monoclinic (P21/c) HfO2 with La on 3.12% of the cation sites and Nb on 3.12% of the cation sites, stress-free, one quasi-random Hf30LaNbO64 cell; DFT (PBEsol); mean static permittivity (at fixed strain): 19.1; lowest principal static permittivity (at fixed strain): 15.5; middle principal static permittivity (at fixed strain): 19.9; highest principal static permittivity (at fixed strain): 22.0
one Pd atom on free-standing monolayer h-BN with a four-atom hole (one N and its three neighbours) whose 6 rim atoms each carry one H; rev-vdW-DF2 on r2SCAN+rVV10 geometries (remark: not checked against measurements); barrier to pass through the sheet from where it lands: 0.63 eV
[MoO3(C2H3NO2)]²⁻(aq), distorted trigonal bipyramidal, singlet, ligand bound by 1 O on N and 1 carbonyl O; ligand, in any protonation state: acetohydroxamate; B3LYP-D4/C-PCM with no outer waters; zero-point energy: 167.6 kJ/mol; coordination number of Mo: 5
Mo2C (Pbcn, orthorhombic), relaxed using the r2SCAN functional, a the shortest axis and b the longest; r2SCAN+SOC + Boltzmann transport with a constant mean free path (remark: the same calculation in r2SCAN missed its lab check); apparent carrier density from the size of the mean Hall coefficient at 295 K: 4.67 ×10²² cm⁻³; Hall mobility at 295 K per nm of mean free path: 1.22 cm²/(V s)